crystal, symmetry, method, result
tetragonal Ir4LaSc5, "P4/mmm, tetragonal", DFT-r2SCAN, iridium 5d occupation number per atom 8.1; occupied Ir 5d band centre relative to EF -3.21 eV
PbCl3, Pmmn, r2SCAN+rVV10, lead electric field gradient (Vzz) 6.62 ×10²¹ V/m²; ηQ(Pb) 0.15
hexagonal Pt2Sc3Zn3, "P-62m, hexagonal", DFT-r2SCAN, σ_abs/V for a small spherical nanoparticle in water at λ = 400–700 nm 21 μm²/μm³; σ_abs/V for a small spherical nanoparticle in water at λ = 700–1350 nm 5.1 μm²/μm³
ScNiRuAl, Pmmm, DFT-r2SCAN, elastic tensor component C44 110 GPa; elastic tensor component C55 72.2 GPa; elastic tensor component C66 93.4 GPa
monoclinic Ba3Pt2Sb4, "C2/m, monoclinic", r2SCAN+rVV10, reflectivity (450 nm) 42 %; reflectivity (550 nm) 41 %; reflectivity (633 nm) 42 %; reflectivity (650 nm) 43 %
CeRuSiH, P4/nmm, DFT-r2SCAN, ruthenium electric field gradient (Vzz) 9.04 ×10²¹ V/m²; ηQ(Ru) 0.01; absolute value of the nuclear quadrupole coupling constant of ruthenium 101 MHz; highest ν_NQR(Ru) 30.2 MHz; silicon electric field gradient (Vzz) 1.86 ×10²¹ V/m²; ηQ(Si) 0.01
monoclinic HKO7Se2V, "P2_1/m, monoclinic", r2SCAN+U, "potassium 3p occupation number per atom 6.0; potassium 3p band centre (filled states only, valence band top at zero) -12.11 eV; vanadium 3d occupation number per atom 3.0; vanadium 3d band centre (filled states only, valence band top at zero) -3.13 eV; hydrogen 1s occupation number per atom 0.3; hydrogen 1s band centre (filled states only, valence band top at zero) -7.66 eV"
rhombohedral Ba2O6ScW, "R-3m, rhombohedral", r2SCAN+U, largest on-site spin moment (sphere-integrated) 0.43 μ_B